NiPd4AlP [P4/mmm] was studied in DFT (r2SCAN), where its hyperbolic window width equals 0.00 eV and its mean interband ε″ (800–2500 nm) equals 49.
Within DFT (r2SCAN), YIrCuSi2 [I-4m2] is found to have a hyperbolic window width of 0.00 eV and a mean interband ε″ (800–2500 nm) of 37.
titanium vanadium hydride (Ti4VH10) [I4/m, tetragonal] was studied in DFT (r2SCAN), where its hyperbolic window width equals 0.00 eV and its mean interband ε″ (800–2500 nm) equals 34.
Zr5Mn4Fe [P4/mmm] was studied in DFT (r2SCAN), where its hyperbolic window width equals 0.00 eV and its mean interband ε″ (800–2500 nm) equals 30.